With r²SCAN+rVV10 shifted to the HSE06 gap, we obtain for C11H16O8 (No. 4) a real part of the refractive index for E ∥ b at 589 nm of 1.56, a n (λ = 589 nm, E at 33° to a) of 1.60 and a refractive index at 589 nm at 40° to the c axis of 1.72. With r²SCAN, we obtain for intermetallic Fe14IrGa (No. 65) a cell volume per atom of 12.1 A^3/atom. Calculations on strontium molybdenum oxide (Sr4Mo3O10) (No. 71) with r²SCAN+U yield an elastic stiffness C11 of 388 GPa, an elastic stiffness C12 of 70.1 GPa, an elastic stiffness C13 of 89.5 GPa, an elastic stiffness C22 of 286 GPa, an elastic stiffness C23 of 101 GPa and an elastic stiffness C33 of 272 GPa. With r²SCAN, we obtain for intermetallic MgAg2Ga3 (No. 65) an absorption cross section per unit volume of a small sphere in water from 400 to 700 nm of 8.4 μm²/μm³ and an absorption cross section per unit volume of a small sphere in water from 700 to 1350 nm of 1.5 μm²/μm³.